How well do first-principles methods describe CaZrTi2O7 (C2/c)?

Formation energy: calculated: DFT-r2SCAN -3.498 eV/atom | lab: -3713.8 kJ/mol, or -3.4992 eV/atom (formation enthalpy, zirconolite, 298.15 K, oxide melt solution calorimetry)